Calculated properties

We ran r2SCAN+rVV10 on the band of the Si-O stretch of OH bonded to Hf and Si (2 modes per cell) at the reacting site after the step O-H* + HfCl4 → O-HfCl3* + HCl on (101̄0) surface of α-quartz SiO₂ bearing 7.6 vicinal silanols per nm² (simulation cell of 1.3 nm²) (remark: such values missed their lab check in r2SCAN+rVV10; the product may have lower forms) and found that its harmonic wavenumber of the lowest mode in the band is 885 cm⁻¹ and its upper end of the band's harmonic frequency range is 906 cm⁻¹.